Task: estimate the DFT (r2SCAN) result for a neutral Zn vacancy (site 1 of 2) in Cs2Zn3S4 (Ibam) (36-atom cell).
Answer: average outward movement of the atoms coordinating the defect site -0.006 Å and largest displacement magnitude among host-lattice atoms 0.172 Å

Task: estimate the r2SCAN+rVV10 result for a Ni dopant on a Zn site (Ni<sub>Zn</sub>) in Ag<sub>5</sub>ZnSb (P4/mmm, No. 123) (1 out of 4).
Answer: energy of substitution 1.01 eV

Q: What does vdW-DF-cx give for manganese (R-3m, No. 166)?
A: The DOS within ~0.2 eV of E<sub>F</sub> is 1.363 states/eV per atom and the mean carrier speed at the Fermi energy is 2.968 10⁵ m/s.

Task: estimate the rev-vdW-DF2 result for a sheet of Pb<sub>2</sub>HgO<sub>2</sub>Cl<sub>2</sub> (C2/m, No. 12) (2-layer stack).
Answer: calculated minimum direct band gap 2.523 eV

Task: estimate the WC result for the (010) surface of Al5P2As2Sb (Cm) (4.0 Å film).
Answer: electron affinity 3.58 eV

Q: What does DFT (r2SCAN) give for a Mn dopant on an Ir site (Mn<sub>Ir</sub>) in NaPbIrH<sub>6</sub> (F-43m, No. 216) (1 out of 4)?
A: The total spin moment per cell is 2 Bohr magnetons.

Q: What does DD-RSH-CAM give for SrCuF<sub>4</sub> (I4/mcm, No. 140) (remark: doubtful)?
A: The calculated max. energy gap near E<sub>F</sub> is 11.10 eV.

Task: estimate the hybrid DFT (HSE06) result for a neutral Ta vacancy (16-fold site) in Ta6Ru7 (R-3m) (52-atom cell, Ta-rich) (remark: doubtful: it includes the strain energy of another functional's geometry).
Answer: formation energy E<sub>f</sub> 2.64 eV

Q: What does EAM (force field) give for PtAg<sub>5</sub> (C2/m, No. 12)?
A: The volume per atom is 16.3 Å3/atom.

Q: What does rMS-RPBEl give for a (100)-oriented lead iron tantalate surface (I4/m, No. 87) (film thickness 8.4 Å) (remark: not the ground state)?
A: The calculated band gap E<sub>g</sub> is 0.51 eV.

Task: estimate the HISS result for Hf<sub>2</sub>Co<sub>6</sub>B (P4/mmm, No. 123) (remark: doubtful: it relaxed to a cell whose proportions differ from the given one's by over 8%).
Answer: DOS within ~0.4 eV of E<sub>F</sub> 0.198 states/eV per atom, degree of spin polarisation around E<sub>F</sub> 57.07 % and maximum atom-resolved spin moment 1.857 Bohr magnetons

Task: estimate the r2SCAN+D3(BJ)-ATM result for Ga<sub>2</sub>Ge<sub>2</sub>O<sub>7</sub> (P2<sub>1</sub>/c, No. 14).
Answer: heat of formation -1.91 eV atom⁻¹

Task: estimate the hybrid DFT (HSE06) result for the (010) surface of CsSnFBr2 (P21/m) (6.6 Å film) (remark: doubtful: the cells may differ in a second way, such as a distortion that only some of them made, so their differences needn't come from the stated change).
Answer: calculated minimum direct band gap 4.255 eV

Q: What does r2SCAN-L give for TiIr<sub>4</sub>Al<sub>5</sub> (P4/mmm, No. 123)?
A: The DOS within ~0.2 eV of E<sub>F</sub> is 0.278 states/eV per atom.

Q: What does PET-OMat-S (machine-learned potential) give for a neutral missing Te atom (v<sub>Te</sub>) (site 3 of 3) in In<sub>3</sub>GaTe<sub>4</sub> (Pmmm, No. 47) (32-atom supercell, elemental reference states)?
A: The formation energy E<sub>f</sub> is 1.22 eV.

Task: estimate the DFT (r2SCAN) result for RbPt<sub>2</sub>Se<sub>3</sub> (R-3m, No. 166).
Answer: a 7.431 Å and lattice parameter c 20.43 Å

Q: What does DFT (r2SCAN) give for V<sub>2</sub>Co<sub>3</sub>Ni (C2, No. 5) (remark: doubtful)?
A: The mean Ni–neighbor distance (12 nearest neighbors) is 2.519 Å and the mean Co–neighbor distance (12 nearest neighbors) is 2.523 Å.

Q: What does DFT (r2SCAN) give for an In dopant on a Cd site (In<sub>Cd</sub>) in Cd<sub>2</sub>Zn<sub>3</sub>O<sub>5</sub> (R-3m, No. 166) (1 out of 8)?
A: The calculated max. energy gap near E<sub>F</sub> is 0.506 eV and the calculated gap between the highest occupied and lowest unoccupied levels is 0.000 eV.
Experiment gives Cd0.4Zn0.6O (alloy, wurtzite, P63mc) an optical gap of 2.95 eV (direct, electrodeposited polycrystalline film, optical transmission).

Task: estimate the r2SCAN+SOC result for the (100) surface of SrLaSi3 (Cmcm) (9.0 Å film).
Answer: work function Φ 3.51 eV

Q: What does HSE12s give for a (11-20)-oriented Zr<sub>4</sub>GaSnC<sub>2</sub> surface (P-6m2, No. 187) (film thickness 6.6 Å)?
A: The work function Φ is 3.10 eV.

Q: What does DFT-PBEsol give for a Ga dopant on an In site (Ga<sub>In</sub>) (site 2 of 3) in Cu<sub>4</sub>In<sub>3</sub>Sn (Pmm2, No. 25) (1 out of 12)?
A: The energy of substitution is 0.00 eV.

Q: What does DFT (r2SCAN) give for the (010) surface of CuAlSTe (Cc) (15.9 Å film)?
A: The electron affinity is 4.16 eV.

Task: estimate the optPBE-vdW result for a (001)-oriented Ni<sub>8</sub>Al surface (I4/mmm, No. 139) (film thickness 5.2 Å).
Answer: total magnetic moment per atom 0.42 μB per atom

Q: What does PBEsol+D3 give for MgCd<sub>4</sub>Te<sub>5</sub> (R3m, No. 160)?
A: The average electron effective mass is 0.07 m_e.